rhombohedral GeSbTe3 (space group R3m), uniaxial strain ε = -1.6% along [1-100] by LDA (remark: without LO-TO splitting) → ω_max(Γ) 188 cm-1
orthorhombic cobalt vanadium oxide (CoVO3) (space group Cmcm) by HSE06 → magnetic moment 0.8 Bohr magnetons per atom
trigonal PtZn2 intermetallic (space group P-3m1) by HISS → calculated bandgap 0.0 eV
Cd5SnS4Se2 (space group P-3m1) by PET-OMAD-S (machine-learned potential) → formation energy -0.5 eV per atom
monoclinic CsRb2Br3F6 (space group C2/m) by PBEsol+D3(BJ) (remark: doubtful: it includes the strain energy of another functional's geometry) → energy relative to the composition-weighted average of RbBrF2 and CsBrF2 in their R-3m forms 0.128 meV atom⁻¹
Mg2LaYPd2Si4 (space group C222) by HSE06 → calculated bandgap 0.0 eV
orthorhombic niobium vanadium carbide (NbV2C) (space group Cmcm) by PET-OMat-S (machine-learned potential) → G_Hill 137.2 GPa, E_VRH 347.5 GPa, Poisson's ratio from the Hill-averaged bulk and shear moduli 0.266, polycrystalline longitudinal sound velocity 7.767 km s⁻¹, isotropic aggregate V_S 4.386 km s⁻¹, elastic-constant Debye temperature T_D 633.8 K
ZnGeO3 (space group P-1), on the lattice of ZnTiO3 by HSE06 → calculated minimum vertical band gap 3.939 eV